- NbReO6 (space group P21/m), (001) surface: band alignment in G0W0 (on r²SCAN's bands) G0W0 ionization potential 8.36 eV, one-shot GW electron affinity at the most stable facet 6.00 eV
- Bi2MoO5Cl2 (space group P2/c), (100) surface: band alignment in G0W0 (on r²SCAN's bands) G0W0 ionization potential 9.42 eV, E_vac − E_CBM (G_0W_0) 5.44 eV
- LiWO3 (space group P21/c), (101) surface, against: TiO2: band alignment in G0W0 (on r²SCAN's bands) (remark: about 0.7 eV less on a face of like energy) G0W0 ionization potential 5.96 eV, E_vac − E_CBM (G_0W_0) 3.92 eV, G₀W₀ VBO for holes coming from rutile TiO₂ -2.21 eV, lower of the G0W0 electron and hole injection barriers from rutile TiO₂ -2.21 eV
- Mg₃Nb₆O₁₁ (space group P3̄m1), (0001) facet: band alignment in G0W0 (on r²SCAN's bands) G0W0 ionization potential 4.06 eV, one-shot GW electron affinity at the most stable facet 2.86 eV
- La3ZnAlSeS6 (space group P21), (001) surface: band alignment in G0W0 (on r²SCAN's bands) G0W0 ionization potential 6.58 eV, E_vac − E_CBM (G_0W_0) 2.95 eV, G₀W₀ band-edge margin for HER at pH 7 1.08 eV, G0W0 driving force for oxygen evolution at pH 7 1.32 eV, lower of the G0W0 driving forces for HER and OER on the most stable facet at pH 7 1.08 eV
- strontium orthovanadate (space group R3̄m), (011̄5) facet: G0W0@r²SCAN, with the vacuum from r²SCAN (remark: about 2.6 eV less on a face of like energy; the crystal distorts in a learned potential) G0W0 ionization potential 7.96 eV, E_vac − E_CBM (G_0W_0) 1.80 eV
- Li₂TaVO₆ (space group R3), (112̄0) facet: band alignment in G0W0 (on r²SCAN's bands) (remark: about 0.4 eV less on a face of like energy; a learned potential puts a cut that couldn't be used 0.21 J/m² lower) G0W0 ionization potential 8.99 eV, one-shot GW electron affinity at the most stable facet 4.85 eV
- Ga₄O₅F₂ (space group C2/m), (100) facet: band alignment in G0W0 (on r²SCAN's bands) G0W0 ionization potential 9.46 eV, E_vac − E_CBM (G_0W_0) 4.24 eV
- SnMoO4F2 (space group P-1), (100) surface: band alignment in G0W0 (on r²SCAN's bands) G0W0 ionization potential 10.58 eV, one-shot GW electron affinity at the most stable facet 5.60 eV
- Cs₆Li₅AlAs₂Te₂Se₂ (space group Pma2), (001) facet: band alignment in G0W0 (on r²SCAN's bands) G0W0 ionization potential 2.30 eV, one-shot GW electron affinity at the most stable facet -0.25 eV
- InClF₂ (space group C222₁), (100) facet: band alignment in G0W0 (on r²SCAN's bands) G0W0 ionization potential 11.54 eV, one-shot GW electron affinity at the most stable facet 5.82 eV
- LiGeSeS (space group P1̄), (111) facet, against: water: band alignment in G0W0 (on r²SCAN's bands) G0W0 ionization potential 6.13 eV, E_vac − E_CBM (G_0W_0) 3.22 eV, G₀W₀ band-edge margin for HER at pH 7 0.80 eV, G0W0 driving force for oxygen evolution at pH 7 0.87 eV, lower of the G0W0 driving forces for HER and OER on the most stable facet at pH 7 0.80 eV
- Zn₂PCl (space group I4̄2d), (101) facet: G0W0@r²SCAN, with the vacuum from r²SCAN (remark: from the mean of two faces 0.4 eV apart) G0W0 ionization potential 6.73 eV, E_vac − E_CBM (G_0W_0) 3.42 eV
- InGeAsO₆ (space group P312), (21̄1̄2) facet: band alignment in G0W0 (on r²SCAN's bands) (remark: about 0.7 eV less on a face of like energy) G0W0 ionization potential 9.79 eV, one-shot GW electron affinity at the most stable facet 5.22 eV
- Tl₂HgCdInTa₃O₁₄ (space group C2/m), (100) facet: band alignment in G0W0 (on r²SCAN's bands) (remark: about 0.5 eV more on a face of like energy; the crystal distorts in a learned potential) G0W0 ionization potential 8.27 eV, one-shot GW electron affinity at the most stable facet 6.42 eV
- lead tellurate (space group C2/c), (100) facet: band alignment in G0W0 (on r²SCAN's bands) G0W0 ionization potential 6.56 eV, one-shot GW electron affinity at the most stable facet 2.75 eV